Computed values

We ran HSE06 on LaSc₂Zn in P4/mmm, tetragonal (remark: doubtful) and found that its average electron speed at the Fermi level is 3.589 10⁵ m/s.

When Rb₂ThAu₂Se₄ in C2/m, monoclinic (cell parameters taken from Rb₂ThAu₂Te₄) is calculated with r²SCAN, the softest optical mode frequency at q = 0 (negative if unstable) is 17.27 1/cm, the ⟨ε∞⟩ is 5.171 and the n∞ (orientational average) is 2.274.

When MgCuP in P6₃mc, hexagonal is calculated with LDA (remark: without LO-TO splitting), the highest-frequency Γ mode without LO–TO splitting is 337 1/cm.

We ran LDA on hcp aluminium in P6₃/mmc, hexagonal (uniaxial strain ε = +0.8% along [0001]) and found that its softest optical mode frequency at q = 0 (negative if unstable) is 140.9 1/cm.

We ran r²SCAN on AlW₂C₂ in Immm, orthorhombic and found that its D_calc is 12.13 g/cm3, its mean distance to the closest neighbouring atom is 2.079 Å, its lattice constant a is 2.930 Å, its lattice constant b is 4.167 Å, its c lattice constant is 9.386 Å and its average Al-site bond length (4 nearest neighbors) is 2.072 Å.

When potassium hexafluororuthenate(V) in P312, trigonal is calculated with HSE06, the volume per atom is 20 Å³ per atom.

We ran r²SCAN on CuSnTe2 in R-3m and found that its density of electronic states g(E) within roughly 0.2 eV on either side of the Fermi level is 0.330 states/eV per atom, its average electron speed at the Fermi level is 8.036 10⁵ m/s, its ħω_p (directional average) is 4.955 eV, its Drude plasma frequency for light polarized in the basal plane is 4.830 eV, its Drude ħω_p (c-axis component) is 5.194 eV and its bulk resistivity × MFP, directional mean is 19.08 10⁻¹⁶ Ω m².

When ordered PbSi₀.₂₅Ge₀.₇₅ in P3m1, trigonal is calculated with SevenNet-0 (machine-learned potential) (remark: without LO-TO splitting), the highest-frequency Γ mode without LO–TO splitting is 287 1/cm.

When YCo₂Ge₂ in I4/mmm, tetragonal (under biaxial strain of -3% in the (001) plane) is calculated with MACE-MPA-0 (machine-learned potential), the softest optical mode frequency at q = 0 (negative if unstable) is 104.7 1/cm.

When CaRhNi in Imma is calculated with PBEsol, the ΔHf is -0.3 eV/atom.

When Rb2KTlCl4 in P2/m is calculated with N12, the conduction-band effective mass is 0.69 m_e.

When ordered Ga₀.₇₅Al₀.₂₅P₀.₅Sb₀.₅ in Cmm2, orthorhombic (uniaxial strain ε = +3% along [001]) is calculated with GW (G0W0 from HSE06), the calculated energy band gap is 1.0 eV.

We ran DD-PBE0 on RbCsO in F-43m, cubic and found that its calculated energy band gap is 3.4 eV.

When B2 PdLi is calculated with r²SCAN, the EPC constant λ is 0.115 and the mean free path of electrons at 300 K is 41.97 nm.

When SrNiSi in P4/nmm, tetragonal is calculated with PBEsol, the ΔHf is -0.5 eV/atom.

We ran evGW0@r2SCAN on AgCaCoH6 in F-43m and found that its calculated smallest valence-to-conduction band gap at the same k-point is 3.426 eV.

We ran HISS on LaTiCu2Ga in I-4m2 (remark: doubtful: it relaxed to a cell whose proportions differ from the given one's by over 8%) and found that its calculated energy band gap is 0.0 eV.

We ran PBEsol on ordered Mg₀.₄Cd₀.₆S in R3m, rhombohedral (under biaxial strain of -0.75% in the (0001) plane) and found that its static dielectric constant ε0 is 8.

We ran r²SCAN on LiGdPtGe2 in I-4m2 and found that its bulk elastic modulus is 105 GPa.

When Fr₂AsOCl₅ in I4mm, tetragonal is calculated with r²SCAN, the D_calc is 4.250 g/cm3, the mean distance to the closest neighbouring atom is 2.490 Å, the lattice constant a is 7.188 Å, the c lattice constant is 10.80 Å and the average distance from Cl to the nearest atom is 2.370 Å.

When Mn₂AlSi in P4/mmm, tetragonal is calculated with HSE06 (remark: doubtful: the run may have ended in a false, metastable or unconverged electronic or spin state), the C11 is -512.5 GPa, the C12 is -427.2 GPa, the C13 is -475.8 GPa and the C33 is -173.4 GPa.

When CaSnSSe in Pmm2, orthorhombic is calculated with PBEsol, the ΔHf is -1.3 eV/atom.

When BaAgSi6 in P4/mmm is calculated with PBEsol, the ΔHf is 0.0 eV/atom.

We ran r2SCAN+D3(BJ) on Ga₂Se₃S₂ in Cm, monoclinic (remark: doubtful: the cell and its end members may not have kept one structure) and found that its energy of mixing ΔE_mix (reference states: Ga₂Se₅ and Ga₂S₅, both in space group C2/m) is 34.24 meV per atom.

When Ta5Ru in C2/m (+1.5% uniaxial strain along [010]) is calculated with HSE06, the density of electronic states g(E) within roughly 0.2 eV on either side of the Fermi level is 0.544 states/eV per atom, the elastic strain energy is 2.800 meV per atom and the stress along the uniaxial loading direction (positive for tension) is 3.361 GPa.

When Ba₂AuSb in Fm-3m, cubic (under biaxial strain of +3% in the (001) plane) is calculated with HSE06, the calculated smallest valence-to-conduction band gap at the same k-point is 1.340 eV.

We ran r²SCAN on ordered In₂S₂Te₀.₅Se₀.₅ in Imm2, orthorhombic (+1.5% [010]/[001] shear strain) and found that its mean distance to the closest neighbouring atom is 2.511 Å, its shortest Se–X distance (X in the first shell) is 2.535 Å and its maximum first-shell bond length around selenium is 2.535 Å.

We ran PBEsol+DMFT on CaNb2O6 in C2/m and found that its max. long-lived d moment (PM state) is 0.030 Bohr magnetons and its largest instantaneous d-shell magnetic moment is 1.368 Bohr magnetons.

We ran PBEsol on HSE06 bands+SOC on HfSnS4 in P-3m1 (remark: doubtful) and found that its μh (300 K, directional average) is 18.68 cm²/Vs, its in-plane (ab) hole mobility at 300 K is 16.44 cm²/Vs and its hole mobility along the c axis at 300 K is 23.16 cm²/Vs.

When ordered BaTeSe₀.₅S₁.₅ in Fmm2, orthorhombic is calculated with RPA@r2SCAN (remark: doubtful: the cell and its end members may not have kept one structure), the energy of mixing ΔE_mix (reference states: BaTeSe₂ and BaTeS₂, both in space group P4mm) is 8.048 meV per atom.

When WPt₃Zn₂ in P4/mmm, tetragonal is calculated with PET-OMat-S (machine-learned potential), the ΔHf is -0.4 eV/atom.

We ran PET-OMAD-S (machine-learned potential) on Sr₂BaPbTe₄ in P2/m, monoclinic and found that its volume per atom is 37 Å³ per atom.